DFT results

Formula	System	Functional	Remark	Work function Φ [eV]
GeSb2S4	2D sheet, constrained to the GeSb2Se4 lattice	DFT-r2SCAN	doubtful	5.37
ReSSe	2D sheet	DFT-r2SCAN	doubtful	4.46
gallium(III) arsenide (GaAs)	2D sheet	DFT-PBEsol	doubtful	5.24
ZrSeTe	2D sheet	HSE03	doubtful: this k-mesh is coarse for a metal	4.79
In2STe2	2D sheet	HSE03	doubtful: this k-mesh is coarse for a metal	5.93
MoReS4	2D sheet	DFT-r2SCAN	-	4.48
TiSnSe4	sheet	DFT-PBEsol	-	5.76
Fe2SbCl	2D sheet	DFT-PBEsol	doubtful	4.94